First-principles data

| formula | space group | observed | functional | mean linear thermal expansion at 300 K in the full quasi-harmonic approximation by HSE06 [10⁻⁶/K] |
|---|---|---|---|---|
| magnesium tantalum oxide (Mg3Ta6O11) | No. 164 | - | fully quasi-harmonic phonons in HSE06 (with r2SCAN's k-mesh correction) | 5.4 |
| fluorite-type CoSi2 | Fm-3m | linear thermal expansion coefficient 10.04 10⁻⁶/K | fully quasi-harmonic phonons in HSE06 (with r2SCAN's k-mesh correction) | 8.3 |
| Mg4V6N12Te | I-43m | - | fully quasi-harmonic phonons in HSE06 (with r2SCAN's k-mesh correction) | 3.3 |
| ZnO | F-43m | ZnO (hexagonal, P63mc): linear thermal expansion coefficient 4 10⁻⁶/K (single crystal, whisker) | fully quasi-harmonic phonons in HSE06 (with r2SCAN's k-mesh correction) | 4.6 |